Q: What does HSE06 give for KNaLi2Se2 (space group P4mm) (on the lattice of KNaLi2S2)?
A: The mean distance to the nearest neighbour is 2.700 Å and the mean distance from the Se site to its 4 nearest neighbours is 2.524 Å.

Task: estimate the r²SCAN result for ScHfTaO6 (space group P42nm) (+4.5% uniaxial strain along [100], other dimensions held).
Answer: mean distance to the nearest neighbour 2.033 Å, shortest distance from Sc to its first shell of neighbours 2.136 Å and longest distance from Sc to its first shell of neighbours 2.162 Å

Task: estimate the PBEsol result for Sn3Ge3S2Te4 (space group Cm, #8) (remark: doubtful: the cells may differ in a second way, such as a distortion that only some of them made, so their differences needn't come from the stated change).
Answer: mean distance to the nearest neighbour 2.742 Å, lattice constant a 22.15 Å and lattice constant c 7.237 Å

Q: What does r2SCAN+D3(BJ) give for Hf2Se3Te (space group P3m1, #156) (-2.25% axial strain along [1-100] at fixed cross-section)?
A: The mean distance to the nearest neighbour is 2.683 Å, the shortest distance from Te to its first shell of neighbours is 2.853 Å and the longest distance from Te to its first shell of neighbours is 2.872 Å.

Q: What does r²SCAN give for gamma-dimagnesium silicate (+3% axial strain along [111] at fixed cross-section)?
A: The mean distance to the nearest neighbour is 1.790 Å, the shortest distance from Si to its first shell of neighbours is 1.674 Å and the longest distance from Si to its first shell of neighbours is 1.680 Å.

Q: What does r²SCAN give for BaCuInSn (space group R3m, #160) (in the unit cell of BaPdInSn)?
A: The mean distance to the nearest neighbour is 2.915 Å and the mean distance from the Cu site to its 6 nearest neighbours is 2.796 Å.

Task: estimate the r²SCAN result for Nb4Rh4Sn3Sb (space group P-43m) (+1% biaxial strain in the (111) plane, other dimensions held).
Answer: mean distance to the nearest neighbour 2.671 Å, shortest distance from Sn to its first shell of neighbours 2.692 Å and longest distance from Sn to its first shell of neighbours 2.700 Å

Task: estimate the r²SCAN result for TiOsGa2 (space group F-43m, #216) (in the unit cell of TiOsAl2).
Answer: mean distance to the nearest neighbour 2.651 Å and mean distance from the Ga site to its 8 nearest neighbours 2.651 Å

Task: estimate the HSE06 result for Cu2InAlSe4 (space group I-4, #82) ((001) plane strained biaxially by +1.5%, remaining dimensions unchanged).
Answer: mean distance to the nearest neighbour 2.465 Å, shortest distance from In to its first shell of neighbours 2.617 Å and longest distance from In to its first shell of neighbours 2.617 Å

Q: What does r²SCAN give for Ba3CaSe4 (space group P4/mmm, #123) (-4.5% axial strain along [110] at fixed cross-section)?
A: The mean distance to the nearest neighbour is 3.093 Å, the shortest distance from Ba to its first shell of neighbours is 3.114 Å and the longest distance from Ba to its first shell of neighbours is 3.416 Å.

Q: What does r²SCAN give for BaPdAlGa (space group R3m, #160) (in the unit cell of BaPdZnGa)?
A: The mean distance to the nearest neighbour is 2.743 Å and the mean distance from the Al site to its 6 nearest neighbours is 2.684 Å.

Q: What does r²SCAN give for Zr3GeO8 (space group I-42m, #121) ((110) plane strained biaxially by +2%, remaining dimensions unchanged)?
A: The mean distance to the nearest neighbour is 1.959 Å, the shortest distance from Ge to its first shell of neighbours is 1.782 Å and the longest distance from Ge to its first shell of neighbours is 1.793 Å.

Q: What does r²SCAN give for Ru3Al2Si (space group P4/mmm, #123) (in the unit cell of Co3Al2Si)?
A: The mean distance to the nearest neighbour is 2.412 Å and the mean distance from the Ru site to its first shell of neighbours is 2.551 Å.

Task: estimate the r²SCAN result for V6WSn (space group Pm-3) (on the lattice of V6WGe).
Answer: mean distance to the nearest neighbour 2.387 Å and mean distance from the Sn site to its 12 nearest neighbours 2.699 Å

Q: What does HSE06 give for scandium orthoniobate (space group I41/a, #88) (in the unit cell of LuNbO4)?
A: The mean distance to the nearest neighbour is 1.940 Å and the mean distance from the Sc site to its 8 nearest neighbours is 2.307 Å.

Q: What does r²SCAN give for InGaAs2 (space group Cm, #8) ((001) plane strained biaxially by +1.5%, remaining dimensions unchanged)?
A: The mean distance to the nearest neighbour is 2.529 Å, the shortest distance from In to its first shell of neighbours is 2.622 Å and the longest distance from In to its first shell of neighbours is 2.668 Å.

Task: estimate the r²SCAN result for CsIrTe2 (space group R-3m) (+2.25% uniaxial strain along [0001], other dimensions held).
Answer: mean distance to the nearest neighbour 2.991 Å, shortest distance from Ir to its first shell of neighbours 2.718 Å and longest distance from Ir to its first shell of neighbours 2.718 Å

Task: estimate the r²SCAN result for HfMo3N4 (space group I4/mmm) (on the lattice of HfTi3N4).
Answer: mean distance to the nearest neighbour 2.147 Å and mean distance from the Mo site to its 6 nearest neighbours 2.159 Å

Task: estimate the r²SCAN result for W4Cu3 (space group P6/mmm, #191) (in the unit cell of Nb4Cu3).
Answer: mean distance to the nearest neighbour 2.565 Å and mean distance from the W site to its first shell of neighbours 2.927 Å

Task: estimate the r²SCAN result for TaRh4Al5 (space group P4/mmm) (on the lattice of TaNi4Al5).
Answer: mean distance to the nearest neighbour 2.522 Å and mean distance from the Rh site to its 8 nearest neighbours 2.499 Å

Task: estimate the r²SCAN result for CaAl2Ga4 (space group I4/mmm, #139) (in the unit cell of CaMg2Ga4).
Answer: mean distance to the nearest neighbour 2.791 Å and mean distance from the Al site to its 10 nearest neighbours 2.900 Å

Task: estimate the HSE06 result for α-PbO2-type germanium(IV) oxide (space group Pbcn, #60) (applied [001]–[010] shear of +1.8%).
Answer: mean distance to the nearest neighbour 1.861 Å, shortest distance from Ge to its first shell of neighbours 1.855 Å and longest distance from Ge to its first shell of neighbours 1.947 Å

Q: What does HSE06 give for SrSe3 (space group P-421m) (on the lattice of SrS3)?
A: The mean distance to the nearest neighbour is 2.539 Å and the mean distance from the Se site to its first shell of neighbours is 2.351 Å.

Task: estimate the r²SCAN result for SnSi2 (space group I41/amd, #141) ((001) plane strained biaxially by -2.25%, remaining dimensions unchanged).
Answer: mean distance to the nearest neighbour 2.426 Å, shortest distance from Si to its first shell of neighbours 2.368 Å and longest distance from Si to its first shell of neighbours 2.542 Å

Q: What does r²SCAN give for W2Al (space group I4/mcm) (on the lattice of Nb2Al)?
A: The mean distance to the nearest neighbour is 2.650 Å and the mean distance from the W site to its 5 nearest neighbours is 2.729 Å.

Q: What does r²SCAN give for Ti2Cu3Ga (space group P4/mmm, #123) (in the unit cell of Ti2Ru3Ga)?
A: The mean distance to the nearest neighbour is 2.620 Å and the mean distance from the Cu site to its 8 nearest neighbours is 2.636 Å.

Task: estimate the PBEsol result for LiPtGa2 (space group Fm-3m, #225) (in the unit cell of LiPtAl2).
Answer: mean distance to the nearest neighbour 2.614 Å and mean distance from the Ga site to its 8 nearest neighbours 2.614 Å

Q: What does HSE06+D3 give for bismuth selenide bromide (space group P21/m, #11) (applied [010]–[100] shear of +3.38%)?
A: The mean distance to the nearest neighbour is 2.887 Å, the shortest distance from Br to its first shell of neighbours is 3.058 Å and the longest distance from Br to its first shell of neighbours is 3.102 Å.

Task: estimate the r2SCAN+rVV10 result for CoPtSe4 (space group P2/m, #10) (+3% axial strain along [010] at fixed cross-section).
Answer: mean distance to the nearest neighbour 2.409 Å, shortest distance from Co to its first shell of neighbours 2.374 Å and longest distance from Co to its first shell of neighbours 2.411 Å

Task: estimate the r²SCAN result for Ta2V4C3N3 (space group P3m1, #156) (in the unit cell of Ta2Nb4C3N3).
Answer: mean distance to the nearest neighbour 2.193 Å and mean distance from the V site to its 6 nearest neighbours 2.203 Å

Task: estimate the r²SCAN result for Ca2Mg2Au4AlGa (space group C222) (-4.5% biaxial strain in the (010) plane, other dimensions held).
Answer: mean distance to the nearest neighbour 2.690 Å, shortest distance from Al to its first shell of neighbours 2.569 Å and longest distance from Al to its first shell of neighbours 2.828 Å

Q: What does HSE06 give for α-Cs3Sb2Cl9 (space group P-3m1) (on the lattice of Cs3As2Cl9)?
A: The mean distance to the nearest neighbour is 2.814 Å and the mean distance from the Sb site to its 3 nearest neighbours is 2.492 Å.